Calculated properties

the aqueous cleavage of the Si-Si bond of Si(GeH3)(SiH3)(OH)-SiH3 (a cluster model of SiGe) by water, 3 further explicit waters, in pure water, direct path with no adduct
functional: r²SCAN-D4/SMD//B3LYP-D4
remark: this method missed its lab check; the change with temperature is unreliable
log10 of the Eyring rate constant per bond (s⁻¹) in pure water at 80 °C: -4.4
log10 of the Eyring rate constant per bond (s⁻¹) in pure water at 160 °C: -2.8

α-cristobalite SiO<sub>2</sub>(101) surface with 2.4 OSi(CH3)3 and 2.4 OH groups per nm², F atom (bonded to Si of the surface) of reacted XeF2 (split into Xe (with no bond to the surface), F (on Si) and CH3F (with CH3 from the slab, with no bond to the surface)), coverage 0.61 × 10¹⁴ cm⁻²
functional: PBEsol ΔSCF on r²SCAN+rVV10 geometries
remark: its lab check passed, but had no case like this; one of several forms of this termination; other products may be lower
F 1s core-level binding energy (CLBE, from the surface's pre-adsorption vacuum level, aligned to one measured peak): 691.16 eV

the gas-phase reaction GaCl(NMe2)2 → GaCl(NMe2) + NMe2
functional: ωB97M-V//PBE0-D3(BJ)
remark: not checked against measurements
bond dissociation enthalpy at 298 K: 303.7 kJ/mol
Gibbs energy change on reaction at 298 K and 1 bar: 246 kJ/mol
Gibbs energy change on reaction at 500 K and 1 bar: 207 kJ/mol
Gibbs energy change on reaction at 700 K and 1 bar: 168 kJ/mol

Mg–Ca pair (neutral atoms, isolated), collision treated classically, repulsive wall only, lowest state found, as a function of relative translational energy
functional: scalar-relativistic r²SCAN
remark: not checked against measurements
σ<sub>m</sub> at 100 eV: 3.23 Å²
σ<sub>m</sub> at 300 eV: 1.62 Å²
σ<sub>m</sub> at 1000 eV: 0.722 Å²
σ<sub>m</sub> at 3000 eV: 0.305 Å²